Computed values

When orthorhombic TaNb₂VO₁₀ (tantalum niobium vanadium oxide) [Amm2] is calculated with PBEsol (remark: doubtful), the me* is 1.07 m_e.

We ran PBEsol on monoclinic Y₂Sc₂AlInN₆ [P2/m] (-4.5% equibiaxial strain in (001), other strain components zero) (remark: doubtful) and found that its me* is 0.32 m_e.

When orthorhombic Hf₂SnGeO₈ [Immm] is calculated with r2SCAN, the me* is 0.36 m_e.

When monoclinic Mg₂CdZnO₄ (magnesium cadmium zinc oxide) [Pm] (-1.6% biaxial strain parallel to (001)) is calculated with PBE, the me* is 0.25 m_e.

We ran PBEsol on AlScO3 [Pm-3m] and found that its me* is 0.59 m_e.

When W3MoSe8 [Imm2] (-2.25% biaxial strain in the (010) plane, other dimensions held) is calculated with PBE (remark: doubtful), the me* is 0.40 m_e.

We ran rSCAN on trigonal Cs₂PdC₂ (cesium palladium carbide) [P3̄m1] (remark: doubtful) and found that its me* is 0.47 m_e.

We ran GLLB-SC on ScGaAl2N4 [P-42m] (+2.25% shear strain between [001] and [100]) and found that its me* is 0.30 m_e.

We ran PBEsol on Ga3ScO6 [R32] and found that its me* is 0.31 m_e.

We ran PBEsol on a free-standing 2D crystal of SnCdSe₂ (tin cadmium selenide) and found that its me* is 0.31 m_e.

We ran PBEsol on monoclinic Na₂Cu₂TeO₆ [C2/m] (uniaxially strained by +0.5% along [001]) (remark: doubtful) and found that its me* is 5.00 m_e.

When monoclinic WMoO₆ (tungsten molybdenum oxide) [Pm] (+1% biaxial strain parallel to (001)) is calculated with rev-vdW-DF2 (remark: doubtful), the me* is 0.86 m_e.